Calculated properties

LiNaO4PdZn [P2/m, #10]
functional: MACE-MPA-0 (machine-learned potential)
remark: doubtful: the cell and its end members may not have kept one structure
energy relative to the composition-weighted average of Na2PdZnO4 and Li2PdZnO4 in their P2/m forms: 38.25 meV per atom